Q: What does DFT (PBE) give for the neutral Li<sub>Cu</sub> defect in Li<sub>2</sub>CuO<sub>2</sub> in Immm, No. 71 (relative to the pure elements, supercell of 25 atoms) (remark: doubtful)?
A: The formation enthalpy is -1.91 eV.

Q: What does SevenNet-l3i5 (machine-learned potential) give for the neutral V<sub>S</sub> defect (site 1 of 2) in 4H-ZnS (32-atom supercell, Zn-rich conditions)?
A: The formation enthalpy is 2.37 eV.